Calculated properties

Task: estimate the DFT (PBEsol) result for the (010) surface of MnPt$_{5}$ (Cmmm) (11.7 Å thick).
Answer: D(E) averaged from about 0.2 eV below to about 0.2 eV above E$_{F}$ 1.101 states/eV per atom, spin polarization around the Fermi energy 24.52 % and maximum atom-resolved spin moment 3.690 Bohr magnetons

Task: estimate the MS1 result for ZrNb$_{2}$V$_{3}$Ir$_{2}$ (C2).
Answer: calculated electronic band gap 0.0 eV

Q: What does hybrid DFT (HSE06) give for the (110) surface of In$_{2}$AlAs$_{3}$ (C222$_{1}$) (16.9 Å thick)?
A: The calculated lowest direct band-gap energy E$_{dir}$ is 1.534 eV.

Q: What does r2SCAN+SOC give for the (010) surface of InGa2Al2Sb5 (Cm) (4.4 Å film) (remark: doubtful: it includes the strain energy of another functional's geometry)?
A: The surface formation energy is 0.5 J/m².

Task: estimate the OFR2 result for Mn replacing Fe in EuFe$_{4}$P$_{12}$ (Im$\bar{3}$) (1/8 substitution) (remark: doubtful: it includes the strain energy of another functional's geometry).
Answer: ΔE$_{sub}$ 0.4 eV

Q: What does hybrid DFT (HSE06) give for a neutral Ga vacancy in VNi2Ga (P63/mmc) (32-atom cell, from the pure elements) (remark: doubtful: it includes the strain energy of another functional's geometry)?
A: The energy of formation is 3.0 eV.

Q: What does DFT (r2SCAN) give for the (11$\bar{2}$0) surface of Hg$_{2}$Zn$_{2}$SeTe$_{3}$ (P3m1) (8.7 Å thick)?
A: The surface formation energy is 0.2 J/m².

Q: What does HISS give for the (100) surface of Ca$_{2}$MgPAs (Cmc2$_{1}$) (8.4 Å thick)?
A: The electron affinity is 2.8 eV.

Q: What does hybrid DFT (HSE06) give for the (010) surface of Sr$_{3}$As$_{2}$ (Immm) (6.0 Å thick)?
A: The surface formation energy is 0.4 J/m².

Q: What does DFT (PBEsol) give for Ge replacing Al (next to 2 Ag and 10 Al) in Ag$_{5}$Al$_{6}$ (C2/m) (1/18 substitution)?
A: The ΔE$_{sub}$ is 0.2 eV.

Q: What does DFT (LDA) give for a two-dimensional structure of La$_{2}$GeI$_{2}$ (R$\bar{3}$m) (2L)?
A: The VBM depth below vacuum is 5.1 eV.

Q: What does SevenNet-l3i5 (machine-learned potential) give for a neutral Ga-on-Ge antisite in Sr4Ga3Ge (Pmm2) (32-atom cell, from the pure elements)?
A: The energy of formation is 0.5 eV.